First-principles data

Task: estimate the r²SCAN+rVV10 result for BeCoZr (P63/mmc).
Answer: calculated density 6.48 g/cc, E_hull (compound itself excluded from the hull) 153 meV/atom, cohesive energy E_c 5.10 eV atom⁻¹ and DOS at the Fermi level 0.57 per eV per atom

Task: estimate the Meep, on r²SCAN result for AuSr3Si3 (C2/m) (gap: HSE06, wavelength: 365, period: 100, width: 30, height: 150).
Answer: extinction ratio of the wire-grid polarizer at 365 nm 24.0 dB and transmittance of the wire-grid polarizer at 365 nm 65 %

Task: estimate the DFT-r2SCAN result for BeIr (P-6m2).
Answer: mean atomic volume 11 Å^3/atom

Q: What does Boltzmann equation in r²SCAN give for beta-FeP4?
A: The coherence fraction κ_C/(κ_P + κ_C) at 300 K from r2SCAN BTE calculations is 0.63 %, the κ_L,max/κ_L,min at 300 K (r2SCAN, BTE) is 1.36, the lowest directional κ_L at 300 K (r2SCAN, phonon BTE) is 42.60 W/m-K, the mean relative phonon linewidth at 300 K (BTE, r2SCAN) is 0.17 % and the BTE-calculated mean phonon thermal conductivity κ_ph at 300 K using the r²SCAN functional is 49.42 W/m-K.